Calculated properties

| formula | theory | result |
|---|---|---|
| Σ = 3 (111) boundary in molybdenum with O_Mo at the site of small free volume | PET-MAD (a learned potential) | segregation energy per defect -2.17 eV; excess volume 0.526 Å |
| substitutional Al on Si site 1 (2 Ge and 2 Si neighbors) in layer 5 of the a-Ti0.50(Si,Ge)0.50/Si0.5Ge0.5 interface (sample 2) | DFT (r2SCAN) | volume added by the dopant 1.28 Å³; energy left once the dopant is taken out 0.00068 eV; volume change left once the dopant is taken out, in size 0.13 Å³ |
| oxygen on -4%-strained Re_ML/Pt/Pd(111) | PET-MAD (a learned potential) | O adsorption energy at 1/4 ML -4.11 eV; O adsorption energy from 1/4 to 1/2 ML -3.92 eV; O adsorption energy from 1/2 to 1 ML -3.68 eV; upright O vibration at 1/4 ML 568 cm⁻¹ |
| oxygen on Ir(111) at -1.3% strain | BEEF-vdW (VASP) | O adsorption energy at 1/4 ML -1.39 eV; O adsorption energy from 1/4 to 1/2 ML -1.07 eV; O adsorption energy from 1/2 to 1 ML -0.0664 eV; change in work function at 1/4 ML 0.56 eV; upright O vibration at 1/4 ML 476 cm⁻¹ |
| a Σ5(210) grain boundary in Co with S in hole 1 and H in hole 3 | PET-OMATPES (a learned potential) | segregation energy per defect -1.14 eV; boundary energy -1.14 J/m²; excess volume 0.892 Å |
| P hopping along Ge(for Si²⁺)-O-Si³⁺ at a Si(001)/SiO2 interface, model B (across 19: Si-O-Si 148°) at -1.2% strain | HSE06 (VASP, on relaxed structures) | formation energy relative to the atom in crystalline Si 4.65 eV; energy change in the hop -2.59 eV |
| O/Pt(1 ML)/Ru(0001) (100 L O2 dosed at 300 K) | kinetic Monte Carlo on PET-MAD (a learned potential) | oxygen coverage 0.48 ML |
| CF(OH) + H3Si–NH2 insertion reaction | ωB97M-V (PySCF, def2-TZVPD) | binding energy of the complex -61.13 kJ/mol; insertion barrier 51.34 kJ/mol; reaction energy -121.33 kJ/mol |